crystal, space group, case, theory, remark, γ_surf [J/m²]
W₄Ta₅, I4/mmm, "(110) surface, 13.7 Å film", hybrid DFT (HSE06), doubtful: it includes the strain energy of another functional's geometry, 3.0
Cd₃MgSTe₃, P3m1, "(11-20) surface, 6.7 Å film", DFT (r2SCAN), -, 0.3
In₆Ir₄Sr, I-42m, "(001) surface, 5.0 Å film", optB88-vdW, doubtful: it includes the strain energy of another functional's geometry, 1.4
NbHfN₂, Pbcm, "(110) surface, 8.0 Å film", r2SCAN+SOC, doubtful: it includes the strain energy of another functional's geometry, 2.5
VNb₂TaN₄, P-6m2, "(11-20) surface, 5.8 Å film", DFT-PBEsol, -, 3.1
AlPdTi, P6₃/mmc, "(10-10) surface, 7.7 Å film", r2SCAN+SOC, doubtful: it includes the strain energy of another functional's geometry, 2.0
La₂CaAs₂, P4/mbm, "(100) surface, 4.0 Å film", DFT-PBEsol, -, 1.2
AuPd₄Ca₅, P4/mmm, "(101) surface, 13.7 Å film", DFT (r2SCAN), -, 1.2
Ga₂IrLa₅, Pbam, "(010) surface, 6.0 Å film", hybrid DFT (HSE06), doubtful: it includes the strain energy of another functional's geometry, 0.8
SnNi₃, P6₃/mmc, "(10-10) surface, 13.6 Å film", DFT-PBEsol, -, 1.6
AcKSeTe, R3m, "(11-20) surface, 4.6 Å film", hybrid DFT (HSE06), -, 0.4
PtNi4Cu4, I4/mmm, "(110) surface, 10.7 Å film", DFT (LDA), doubtful: it includes the strain energy of another functional's geometry, 2.8
RuB₂, Pmmn, "(110) surface, 7.3 Å film", BLYP, doubtful: it includes the strain energy of another functional's geometry, 1.6
Ga₂SbS₄, I4/m, "(100) surface, 3.6 Å film", DFT-PBEsol, -, 0.4
AcCuF6, R-3m, "(11-20) surface, 7.1 Å film", DFT-PBEsol, -, 0.3
BiIn₂Ti₅, I4/mmm, "(100) surface, 10.4 Å film", r2SCAN+rVV10, -, 1.6